Computed values

At the ωB97M-V//ωB97X-D3(BJ) level, gaseous InF3(NCMe) (name: (acetonitrile)trifluoroindium) (remark: not checked against measurements; unsure, as CCSD(T) disagrees) shows an adiabatic ionization potential of 11.31 eV.

At the ωB97M-V//ωB97X-D3(BJ) level, gaseous Mo(vtms)(CO)5 (name: pentacarbonyl(vinyltrimethylsilane)molybdenum) (remark: not checked against measurements; far from the other functionals) shows an adiabatic ionization potential of 7.29 eV.

At the r2SCAN-D4//ωB97X-D3(BJ) level, gaseous Cu(Me-amd)2 (name: bis(N,N'-dimethylacetamidinato)copper) (remark: not checked against measurements; a ground state's spin is unsure) shows an adiabatic ionization potential of 6.41 eV.

At the r2SCAN-D4//ωB97X-D3(BJ) level, gaseous SbH2(OtBu) (name: (tert-butoxo)dihydridoantimony) (remark: not checked against measurements; the ion is at best metastable) shows an adiabatic ionization potential of 8.40 eV.